Computed values

rev-vdW-DF2//r²SCAN+rVV10 predicts that mono-H-terminated Ge(100)-(2×1) (one H bonded to each dimer atom) following adsorption of 3.1 HCl per nm² (1.28 nm² cell) (remark: a rebuilt layer, which a real surface needn't reach; r2SCAN+rVV10 missed its lab check on level shifts) has a shift of the vacuum level from the unmodified surface, relative to the potential deep in the slab of 0.88 eV. rev-vdW-DF2//r²SCAN+rVV10 predicts that initially bare α-quartz SiO2(0001), closed by siloxane bridges, after replacing 2.8 O per nm² by 2 Cl each (1.44 nm² cell) (remark: a rebuilt layer, which a real surface needn't reach) has a shift of the vacuum level from the unmodified surface, relative to the potential deep in the slab of -0.02 eV. HSE06//r²SCAN+rVV10 gives S-covered 4H-SiC(11-20) (bare starting surface, 3.7 S nm⁻²) (1.07 nm² cell) (remark: r2SCAN+rVV10 missed its lab check on level shifts) a shift of the vacuum level from the unmodified surface, relative to the potential deep in the slab of 0.01 eV. RPBE//r²SCAN+rVV10 gives F-terminated Si(111) (one F per top Si atom) with 1.7 F per nm² additionally adsorbed (1.15 nm² cell) (remark: a rebuilt layer, which a real surface needn't reach; r2SCAN+rVV10 missed its lab check on level shifts) a shift of the vacuum level from the unmodified surface, relative to the potential deep in the slab of -0.02 eV. rev-vdW-DF2//r²SCAN+rVV10 gives initially bare anatase TiO2(001), after adsorbing 10.9 HBr per nm² (1.28 nm² cell) (remark: a lower structure may exist; a rebuilt layer, which a real surface needn't reach; the starting surface has a lower form) a shift of the vacuum level from the unmodified surface, relative to the potential deep in the slab of 0.76 eV. HSE06//r²SCAN+rVV10 predicts that a restructured, hydroxylated tetragonal-phase SrTiO3(001) slab, SrO-terminated, with OH bridging pairs of Sr and lattice OH, 3.3 OH per square nanometre swapped for Br (1.21 nm² cell) has a shift of the vacuum level from the unmodified surface, relative to the potential deep in the slab of 2.91 eV. RPBE//r²SCAN+rVV10 gives diamond(111), with one H on each top C atom, after replacing 4.6 H per nm² by F (0.88 nm² cell) (remark: r2SCAN+rVV10 missed its lab check on level shifts) a shift of the vacuum level from the unmodified surface, relative to the potential deep in the slab of 1.26 eV. r²SCAN+rVV10 predicts that initially bare amorphous InGaZnO4, after adsorbing 7.7 HCl per nm² (1.16 nm² cell) (remark: a rebuilt layer, which a real surface needn't reach; one patch of a glass that a learned potential made) has a shift of the vacuum level from the unmodified surface, relative to the potential deep in the slab of 0.45 eV.